initially clean Si(100)-p(2×2) (asymmetric dimers) with 1.7 HCl/nm² added, recoil ejection of Cl from the surface, Cl knocked outward at 0° to the surface normal, no atom higher, 1 Cl-Si bond to the substrate, 1.18 nm² supercell at 0 K by RPBE on r²SCAN geometries (remark: the same calculation in r2SCAN missed its lab check on differences between elements' cohesive energies) → frozen-atom removal energy (to take neutral Cl far away with every atom frozen) 3.88 eV
Si0.5Ge0.5(100)-(2×1), with one H on each dimer atom, then modified (added HF: 0.8 per nm²), recoil ejection of H from the surface, kick along the outward normal to the H atom, which has 1 H-Ge bond to the surface and is outermost, 1.22 nm² cell at 0 K by r²SCAN+rVV10 on r²SCAN geometries (remark: not checked against measurements) → frozen-atom removal energy (to take neutral H far away with every atom frozen) 3.19 eV
initially bare monoclinic HfO2(-111), then modified (O replaced by 2 F: 5.3 per nm²), recoil ejection of HfF from the surface, kick along the outward normal to the group HfF as a whole, which has 3 Hf-O and 4 Hf-F bonds to the surface and whose Hf lies 1.86 Å below the highest atom, 1.31 nm² cell at 0 K by RPBE on r²SCAN geometries (remark: not checked against measurements) → frozen-atom removal energy (to take neutral HfF far away with every atom frozen) 18.04 eV
rearranged form of amorphous Si3N4 with NH2 and NH, recoil ejection of Si from the surface, kick along the outward normal to the Si atom, which has 4 Si-N bonds to the surface and lies 3.29 Å below the highest atom, 1.16 nm² cell at 0 K by r²SCAN (remark: not checked against measurements; a learned potential made the glass) → frozen-atom removal energy (to take neutral Si far away with every atom frozen) 14.75 eV
α-cristobalite SiO2(101) with 2.4 OSiMe3 and 2.4 OH per nm², recoil ejection of H from the surface, H knocked outward at 0° to the surface normal, no atom higher, 1 H-C bond to the substrate, 1.63 nm² supercell at 0 K by r²SCAN+rVV10 on r²SCAN geometries (remark: not checked against measurements) → frozen-atom removal energy (to take neutral H far away with every atom frozen) 4.81 eV
initially adsorbate-free TiN(100) slab with Cl added at an areal density of 11.2 nm⁻², recoil ejection of Cl from the surface, Cl knocked outward at 0° to the surface normal, no atom higher, 1 Cl-Ti bond to the substrate, 0.71 nm² supercell at 0 K by r²SCAN (remark: not checked against measurements) → frozen-atom removal energy (to take neutral Cl far away with every atom frozen) 3.50 eV
clean Cu(100) surface after addition of 3.9 Cl/nm², recoil ejection of Cl from the surface, outermost surface Cl, 4-fold coordinated to Cu, kicked straight out along the normal, lateral cell area 1.01 nm², 0 K by RPBE on r²SCAN geometries (remark: the same calculation in r2SCAN missed its lab check on differences between elements' cohesive energies) → frozen-atom removal energy (to take neutral Cl far away with every atom frozen) 2.90 eV
clean W(110) surface after addition of 28.3 H/nm², recoil ejection of H from the surface, H knocked outward at 0° to the surface normal, no atom higher, 1 H-W bond to the substrate, 0.85 nm² supercell at 0 K by r²SCAN (remark: this method missed its lab check on differences between elements' cohesive energies) → frozen-atom removal energy (to take neutral H far away with every atom frozen) 2.47 eV